First-principles data

DD-r2SCAN gives the point defect Ta_{Hf} in HfO2 (hafnium oxide) [Pca2_1, No. 29] (N↑ − N↓ equivalent to 1 μB at q = 0 and 2 μB at q = -1) (remark: such values missed their lab check) a vertical luminescence energy for conduction-band electron capture, initial defect charge 0 of 0.50 eV, a vertical photoionization energy for electron emission from charge state -1 of 2.31 eV, a vertical PL energy, valence band hole captured by the defect at q = -1 of 4.57 eV and a vertical photoionization energy for hole emission from charge state 0 of 6.37 eV.